Calculated properties

GW (G0W0 from PBE) gives w-BN [P63mc] (+3.38% shear strain between [1-100] and [11-20]) a calculated E_g of 6.8 eV. Experiment gives unstrained BN (hexagonal, P63/mmc) a band gap of 6.4 eV (approximate).